Simulation summary

r2SCAN+rVV10 with HSE06 band edges gives 1L-MoxW1−xS2 (x = 0.25)/1L-HgI2 (remark: this method failed a lab check: barrier for holes) a valence band offset of the bottom layer with respect to the top layer of -0.481 eV.
r2SCAN+rVV10 with HSE06 band edges gives Sb2Te2Se on MoTeS (remark: this method failed a lab check: barrier for holes) a valence band offset of the bottom layer with respect to the top layer of -0.928 eV.
r2SCAN+rVV10 with HSE06 band edges gives 1L-YOBr/1L-SnSe2 (remark: this method failed a lab check: barrier for holes) a valence band offset of the bottom layer with respect to the top layer of 1.53 eV.
r2SCAN+rVV10 with HSE06 band edges gives 1L-PtTeSe/1L-PtSTe (remark: this method failed a lab check: barrier for holes) a valence band offset of the bottom layer with respect to the top layer of 0.425 eV.
r2SCAN+rVV10 with HSE06 band edges gives 1L-MoTeS/1L-PdS2 (remark: this method failed a lab check: barrier for holes) a valence band offset of the bottom layer with respect to the top layer of -0.0334 eV.
r2SCAN+rVV10 with HSE06 band edges predicts that ZrSeS on PtTe2 (remark: unreliable, as it has next to no gap; this method failed a lab check: barrier for holes) has a valence band offset of the bottom layer with respect to the top layer of 1.39 eV.
r2SCAN+rVV10 with HSE06 band edges gives 1L-PtSe2/1L-MoxW1−xS2 (x = 0.25) (remark: this method failed a lab check: barrier for holes) a valence band offset of the bottom layer with respect to the top layer of -0.0798 eV.
r2SCAN+rVV10 with HSE06 band edges predicts that 1L-WSTe/1L-MoSi2N4 (remark: this method failed a lab check: barrier for holes) has a valence band offset of the bottom layer with respect to the top layer of -1.41 eV.
r2SCAN+rVV10 with HSE06 band edges gives 1L-SrFI/1L-MoO3 (remark: unreliable, as it has next to no gap; this method failed a lab check: barrier for holes) a valence band offset of the bottom layer with respect to the top layer of -2.35 eV.
r2SCAN+rVV10 with HSE06 band edges gives 1L-CaI2/1L-Bi2Te2S (remark: this method failed a lab check: barrier for holes) a valence band offset of the bottom layer with respect to the top layer of 1.45 eV.
r2SCAN+rVV10 with HSE06 band edges gives 1L-MoxW1−xS2 (x = 0.75)/1L-SnSe2 (remark: this method failed a lab check: barrier for holes) a valence band offset of the bottom layer with respect to the top layer of -0.351 eV.
r2SCAN+rVV10 with HSE06 band edges predicts that MgAl2Se4 on InSe (remark: this method failed a lab check: barrier for holes) has a valence band offset of the bottom layer with respect to the top layer of -1.09 eV.
r2SCAN+rVV10 with HSE06 band edges predicts that 1L-MoxW1−xSe2 (x = 0.5)/1L-WS2 (remark: this method failed a lab check: barrier for holes) has a valence band offset of the bottom layer with respect to the top layer of -0.399 eV.
r2SCAN+rVV10 with HSE06 band edges predicts that 1L-CdPSe3/1L-Bi2Te2Se (remark: this method failed a lab check: barrier for holes) has a valence band offset of the bottom layer with respect to the top layer of 0.598 eV.
r2SCAN+rVV10 with HSE06 band edges predicts that 1L-WTeSe/1L-GaS (remark: this method failed a lab check: barrier for holes) has a valence band offset of the bottom layer with respect to the top layer of -1.43 eV.
r2SCAN+rVV10 with HSE06 band edges predicts that 1L-BiOBr/1L-In2Se3-tet (remark: this method failed a lab check: barrier for holes) has a valence band offset of the bottom layer with respect to the top layer of 2.47 eV.
r2SCAN+rVV10 with HSE06 band edges gives WSi2N4 on GaS (remark: this method failed a lab check: barrier for holes) a valence band offset of the bottom layer with respect to the top layer of -1.12 eV.
r2SCAN+rVV10 with HSE06 band edges gives 1L-CdBr2/1L-GaGeTe (remark: this method failed a lab check: barrier for holes) a valence band offset of the bottom layer with respect to the top layer of 2.59 eV.
r2SCAN+rVV10 with HSE06 band edges predicts that 1L-PtSeS/1L-InSe (remark: this method failed a lab check: barrier for holes) has a valence band offset of the bottom layer with respect to the top layer of 0.221 eV.
r2SCAN+rVV10 with HSE06 band edges gives PtTeSe on PtSe2 (remark: this method failed a lab check: barrier for holes) a valence band offset of the bottom layer with respect to the top layer of -0.276 eV.
r2SCAN+rVV10 with HSE06 band edges predicts that 1L-PtSe2/1L-Sb2Te3 (remark: this method failed a lab check: barrier for holes) has a valence band offset of the bottom layer with respect to the top layer of 0.572 eV.
r2SCAN+rVV10 with HSE06 band edges predicts that 1L-MoxW1−xSe2 (x = 0.75)/1L-PtS2 (remark: this method failed a lab check: barrier for holes) has a valence band offset of the bottom layer with respect to the top layer of -1.29 eV.
r2SCAN+rVV10 with HSE06 band edges gives 1L-ZrSSe/1L-HfNI (remark: this method failed a lab check: barrier for holes) a valence band offset of the bottom layer with respect to the top layer of 1.07 eV.
r2SCAN+rVV10 with HSE06 band edges predicts that MoSe2 on PtO2 (remark: this method failed a lab check: barrier for holes) has a valence band offset of the bottom layer with respect to the top layer of -2.44 eV.
r2SCAN+rVV10 with HSE06 band edges gives 1L-HfNCl/1L-GaS (remark: this method failed a lab check: barrier for holes) a valence band offset of the bottom layer with respect to the top layer of 0.673 eV.
r2SCAN+rVV10 with HSE06 band edges gives 1L-MoSe2/1L-BiBrTe (remark: this method failed a lab check: barrier for holes) a valence band offset of the bottom layer with respect to the top layer of -0.295 eV.
r2SCAN+rVV10 with HSE06 band edges predicts that 1L-MoxW1−xTe2 (x = 0.25)/1L-PtSTe (remark: this method failed a lab check: barrier for holes) has a valence band offset of the bottom layer with respect to the top layer of -0.0852 eV.
r2SCAN+rVV10 with HSE06 band edges predicts that 1L-ZrSSe/1L-WTeS (remark: this method failed a lab check: barrier for holes) has a valence band offset of the bottom layer with respect to the top layer of 0.268 eV.
r2SCAN+rVV10 with HSE06 band edges predicts that 1L-YOBr/1L-In2Se3-oct (remark: this method failed a lab check: barrier for holes) has a valence band offset of the bottom layer with respect to the top layer of 1.14 eV.
r2SCAN+rVV10 with HSE06 band edges gives 1L-HfS2/1L-MgAl2S4 (remark: this method failed a lab check: barrier for holes) a valence band offset of the bottom layer with respect to the top layer of 0.939 eV.
r2SCAN+rVV10 with HSE06 band edges gives 1L-CaFI/1L-BiITe (remark: this method failed a lab check: barrier for holes) a valence band offset of the bottom layer with respect to the top layer of 1.28 eV.
r2SCAN+rVV10 with HSE06 band edges gives 1L-MoS2/1L-SnS (remark: this method failed a lab check: barrier for holes) a valence band offset of the bottom layer with respect to the top layer of 0.989 eV.